Q: What does r²SCAN give for the S–H complex (S_Si–Hᵢ) in Si (q = +1, C3v)?
A: The length of the H–Si bond at the defect center in a supercell of 64 lattice sites with single-k-point sampling is 1.516 Å, the mean S–Si distance over 3 neighbors of the defect S atom in a 64-site cell with one k-point is 2.329 Å and the net spin magnetic moment is 0 Bohr magnetons.